At the r²SCAN on HSE06 geometries level, a vanadium substitutional in cubic diamond (C) (charge 0, spin 1/2, about D2d symmetry, nucleus: C with 4 C at 1.54 to 1.56 Å, 2.97 Å from the atom with the most spin, mean of 4 alike) (remark: in a test radical the isotropic part was over 25% off the all-electron value) shows an isotropic ¹³C hyperfine coupling constant of -1.68 MHz and an axial component b of the carbon-13 hyperfine tensor (A∥ = a + 2b) of 0.69 MHz.
According to DD-PBE0 on HSE06 geometries, a carbon dopant on an oxygen site neighboring a hafnium dopant on a zirconium site (C_O–Hf_Zr) in monoclinic ZrO₂ in P2₁/c (charge +1, spin 1/2, on the O site with 3 Zr at a mean 2.09 Å, about C1 symmetry, nucleus: C with 1 O at 1.44 Å, 1 Zr at 2.15 Å and 1 Hf at 2.22 Å, part of the defect and with the most spin) has an isotropic ¹³C hyperfine coupling constant of 79.7 MHz, an axial component b of the carbon-13 hyperfine tensor (A∥ = a + 2b) of 62.1 MHz and a Voronoi spin population of the atom of 0.699 electrons.
At the PBEsol on HSE06 geometries level, a fluorine dopant on a carbon site neighboring a silicon antisite on the carbon site (F_C–Si_C) in 4H-SiC (4H polytype, charge 0, spin 1/2, on the quasi-cubic site of C and the quasi-cubic site of C, about C1 symmetry, nucleus: C with 4 Si at 1.86 to 1.89 Å, 4.98 Å from the atom with the most spin) shows an isotropic ¹³C hyperfine coupling constant of 27.6 MHz, an axial component b of the carbon-13 hyperfine tensor (A∥ = a + 2b) of 2.03 MHz and a Voronoi spin population of the atom of 0.023 electrons.
According to DD-PBE0 on HSE06 geometries, a carbon dopant on an oxygen site neighboring the lithium interstitial (C_O–Liᵢ) in low quartz (SiO₂) (charge 0, spin 1/2, about C1 symmetry, nucleus: C with 3 Si at 1.83 to 1.86 Å, part of the defect and with the most spin) has an isotropic ¹³C hyperfine coupling constant of 70.3 MHz, an axial component b of the carbon-13 hyperfine tensor (A∥ = a + 2b) of 69.5 MHz and a Voronoi spin population of the atom of 0.839 electrons.
At the DD-PBE0 on HSE06 geometries level, a beryllium dopant on a boron site neighboring a carbon dopant on a boron site (Be_B–C_B) in hexagonal BN (at the measured lattice, charge -1, spin 1/2, about Cs symmetry, nucleus: C with 3 N at 1.36 to 1.42 Å, part of the defect and with the most spin) shows an isotropic ¹³C hyperfine coupling constant of 76.4 MHz, an axial component b of the carbon-13 hyperfine tensor (A∥ = a + 2b) of 63.8 MHz and a Voronoi spin population of the atom of 0.512 electrons.
According to r²SCAN on HSE06 geometries, a carbon dopant on an oxygen site neighboring a silicon dopant on a hafnium site (C_O–Si_Hf) in monoclinic HfO₂ in P2₁/c (charge -1, spin 1/2, on the O site with 4 Hf at a mean 2.20 Å, about C1 symmetry, nucleus: C with 1 Si at 1.85 Å and 3 Hf at 2.33 to 2.51 Å, part of the defect and with the most spin) (remark: this charge is never the stable one; in a test radical the isotropic part was over 25% off the all-electron value) has an isotropic ¹³C hyperfine coupling constant of 106 MHz and an axial component b of the carbon-13 hyperfine tensor (A∥ = a + 2b) of 61.0 MHz.
At the r²SCAN on HSE06 geometries level, B on Si's site next to C on N's site in Si2N2O in Cmc21 (charge -1, spin 1/2, about C1 symmetry, nucleus: C with 1 B at 1.63 Å and 2 Si at 1.81 Å, part of the defect and with the most spin) (remark: in a test radical the isotropic part was over 25% off the all-electron value) shows an isotropic ¹³C hyperfine coupling constant of 117 MHz and an axial component b of the carbon-13 hyperfine tensor (A∥ = a + 2b) of 68.0 MHz.
According to r²SCAN on HSE06 geometries, Be on Al's site next to C on N's site in wurtzite AlN in P63mc (charge -1, spin 1/2, about C3v symmetry, nucleus: C with 3 Al at 1.90 Å, part of the defect and with the most spin) (remark: in a test radical the isotropic part was over 25% off the all-electron value) has an isotropic ¹³C hyperfine coupling constant of 82.4 MHz and an axial component b of the carbon-13 hyperfine tensor (A∥ = a + 2b) of 56.8 MHz.
According to DD-PBE0 on HSE06 geometries, a carbon dopant on an aluminum site neighboring an yttrium dopant on an aluminum site (C_Al–Y_Al) in α-Al₂O₃ (charge 0, spin 1/2, about C1 symmetry, nucleus: C with 3 O at 1.38 to 1.39 Å, part of the defect and with the most spin) has an isotropic ¹³C hyperfine coupling constant of 406 MHz, an axial component b of the carbon-13 hyperfine tensor (A∥ = a + 2b) of 79.5 MHz and a Voronoi spin population of the atom of 0.672 electrons.